Computed values

ZnCaO2 in P-4m2, no. 115 by HSE06@PBE -> calculated band gap 3.35 eV
zinc blende magnesium selenide by HSEsol -> calculated band gap 3.53 eV; vs lab value: band gap = 4.05 eV (zinc blende, 300 K)
Ti2CS2 in I4/mmm, on the lattice of Hf2CS2 by r2SCAN+D3(BJ) -> calculated band gap 0.00 eV
diamond cubic Si in Fd-3m by PBEsol+SOC -> calculated band gap 0.45 eV; vs lab value: band gap = 1.12 eV (cubic, 298 K)
Ca6As2Cl3Br3 in Pmmm, no. 47 by hybrid DFT (HSE06) -> calculated band gap 2.51 eV
Ir6MoTi5 in Pm, no. 6, +1.5% equibiaxial strain in (010) by DFT (PBEsol) -> calculated band gap 0.00 eV
ordered Sn0.5Ge0.5O2 in Pmn21, no. 31 by HSE06@PBE -> calculated band gap 2.37 eV
ordered W0.375Mo0.625N in P-6m2, no. 187, under 5 GPa pressure by DFT (r2SCAN) -> calculated band gap 0.00 eV